At the r2SCAN meta-GGA level, S on O's site next to Sn on Si's site in alpha-quartz SiO2 (P3221) (net spin 1 μB at charge +3 and 0 μB at charge +2, in a metastable form at charge +3) (remark: it has rearranged away from the named sites; one charge is never the lowest (negative U); an unsure charge correction; one charge would lose its carrier to a band; such values missed their lab check) shows an effective mode energy in charge state +3, one-dimensional +3/+2 configuration coordinate of 21 meV, an energy released on relaxing charge state +2 from the equilibrium geometry of charge state +3 to its own of 1.14 eV, a HR factor, q = +2, starting at the q = +3 geometry of 40, an effective mode energy in charge state +2, one-dimensional +3/+2 configuration coordinate of 22 meV and an emission linewidth at 0 K for electron capture by the +3 charge state of 0.58 eV.
According to DFT (PBEsol), gallium-doped Hf0.75Zr0.25O2 in the polar Pca2_1 phase, Ga on 6.25% of cation sites with compensating V_O on 1.56% of O sites (all stresses relaxed to zero, one SQS model Hf23Zr7Ga2O63, homogeneous (not domain-wall) switching with polar and spacer layers swapped) (remark: not checked against measurements) has an energy offset of the reversed-polarization state from the starting state, without dopant migration of 20.2 meV per formula unit and a c-axis spontaneous polarization, half the polarization change on switching of 46.5 μC/cm².
At the r2SCAN meta-GGA level, an In atom (bonded to 5 O; 2.81 Å from the defect) at interstitial H (charge +1; as a hydroxyl; nearest metals Zn at 2.6 Å, Ga at 2.8 Å, In at 2.8 Å, In at 2.8 Å and Ga at 2.9 Å) in amorphous multicomponent oxide with In, Ga and Zn cations in a mole ratio of 2:1:3 (remark: such values missed their lab check, which had only other elements; a learned potential made the glass; includes a lasting rearrangement of the glass) shows a ¹¹⁵In NMR quadrupolar coupling parameter C_Q of 202 MHz and a quadrupolar asymmetry parameter ηQ of 0.76.
According to PBEsol ΔSCF on HSE06 geometries, an Al atom (bonded to 4 O at 1.73 to 1.82 Å; 4.1 Å from the defect's centre; 4.6 Å into the amorphous Al2O3 from the interface at the Ga face (0001) of GaN) at interstitial H (charge -1; 3.3 Å into the amorphous Al2O3 from the interface at the Ga face (0001) of GaN) in a stack of GaN(0001)–Al2O3 interface structure (remark: atoms' shifts narrowly missed their lab check; one small model of the interface; the glass has partly ordered; includes a wider rearrangement of the stack; the frozen core made Al's shifts 12% off in test molecules) has a core-level shift (CLS) of Al 2p from its mean binding energy inside the pristine (defect-free) amorphous Al2O3 of -0.16 eV, an initial-state (IS) core-level shift ΔEIS of Al 2p, with the mean binding energy inside the defect-free amorphous Al2O3 taken as zero of -0.23 eV and a core-hole relaxation contribution to the Al 2p chemical shift vs. the defect-free a-Al2O3 interior average of 0.07 eV.
According to r2SCAN meta-GGA, a freestanding (101) thin film (t = 1.86 nm) of Ru2Al3 (I4/mmm) (31-layer slab, Al-terminated on both sides, outermost Al–Al interlayer spacing 0.58 Å before relaxation) has a separation of atomic planes 1 and 2 from the top after relaxation of 0.337 angstrom, a separation of atomic planes 2 and 3 from the top after relaxation of 0.559 angstrom and a separation of atomic planes 3 and 4 from the top after relaxation of 0.535 angstrom.
According to B3LYP-D4/C-PCM, the first transition state of Ge-Si bond breaking in the aqueous etching of SiGe by HF (modeled with the Ge(OH)F2-SiH3 cluster) (3 further explicit waters, etchant at 1 mol/L, associative path; at this point: Ge-F forms and H transfer) has a Ge–Si distance to the leaving group of 2.391 angstrom, an imaginary frequency magnitude of 113 1/cm, a d(Ge–F) of the forming bond of 2.441 angstrom and an angle between the incoming and leaving groups at the reaction center of 77 °.
At the HSE06 on r2SCAN geometries level, an O atom (neighbours Ga at 1.83 Å (which has 4 O), Ga at 1.87 Å (4 O), Ga at 1.91 Å (5 O); 3.2 Å from the defect) at an O vacancy (charge +2; the missing O was bonded to 3 Ga; nearest metals Ga at 1.8 Å, Ga at 2.1 Å, Ga at 2.4 Å, Ga at 2.8 Å and Ga at 3.3 Å) in Ga2O3 in the amorphous state (remark: such values missed their lab check; a learned potential made the glass; the structure isn't a minimum in HSE06; includes a lasting rearrangement of the glass; the sign means little, as η is near 1) shows a ¹⁷O quadrupole coupling C_Q (eQV_zz/h) of 4.10 MHz and a quadrupolar asymmetry parameter ηQ of 0.90.
According to r2SCAN+rVV10, a surface W atom (bonded to 10 W, and to Mo of the adsorbate; level with the adsorbate-free surface's top heavy atom) beside reacted Mo(NtBu)2(NMe2)2 (split into C10H24MoN3 (on W) and C2H6N (on W)) on clean W(110) (surface coverage 0.67 nm⁻²) (remark: other products may be lower) has a min. W-W bond distance of 2.68 angstrom, a W-W bond length (max) of 3.29 angstrom and a W(surface)-Mo(adsorbate) bond distance of 2.66 angstrom.
According to r2SCAN meta-GGA, Bi at the Σ11 (332)[1-10] symmetric tilt grain boundary in bcc Mo (one solute atom per 0.93 nm²) (remark: only its sign was checked against measurements) has a Rice-Wang strengthening energy per solute atom (positive = strengthening, negative = embrittling), solute in its most stable site on either fracture surface of -3.27 eV and a ΔW_sep (solute at its lowest-energy fracture-surface site) of -0.56 J/m^2.
According to DFT (PBEsol), amorphous-phase Ni3Al (quenched melt, initial moments set parallel) (remark: a learned potential made the glass) has an electronic density of states at the Fermi energy of 0.84 states/(eV atom) and an energy above the Pm-3m crystal of 0.180 eV/atom.
According to r2SCAN+rVV10, a Hf atom (bonded to 4 O, and to 2 O of the surface) of intact adsorbed Hf(OtBu)4 on Al2O3 (amorphous, 7.2 surface OH per nm²) (surface coverage 0.45 nm⁻²) (remark: one small patch, and a learned potential made the glass; the surface is metastable, as it has a lower form; partly dissociated, with a bond stretched by over 18%; a bond of the surface opens) has a length of the shortest hafnium–oxygen bond of 1.94 angstrom, a largest bond length d(Hf–O) of 2.33 angstrom, a length of the shortest bond from hafnium to surface oxygen of 2.33 angstrom, a longest Hf–O bond length to the surface of 2.60 angstrom and a height h above the top non-H atom of the adsorbate-free slab of 0.8 angstrom.
According to binary-encounter-Bethe (BEB) theory on G0W0 levels//ωB97X-D3(BJ), gaseous VO(NH2)3 (name: triamidooxovanadium) (remark: not checked against measurements) has a total ionisation cross section σ_ion for 10 eV electrons of 0.134 Å², a total ionisation cross section σ_ion for 12 eV electrons of 0.739 Å², a total ionisation cross section σ_ion for 15 eV electrons of 2.33 Å², a total ionisation cross section σ_ion for 20 eV electrons of 5.28 Å², a total ionisation cross section σ_ion for 30 eV electrons of 9.42 Å² and a total ionisation cross section σ_ion for 50 eV electrons of 13.1 Å².